CaPbTe2 (P4/mmm) by WC (remark: doubtful: it includes the strain energy of another functional's geometry) => enthalpy of mixing ΔH_mix from the Fm-3m end members CaTe and PbTe 16.65 meV/atom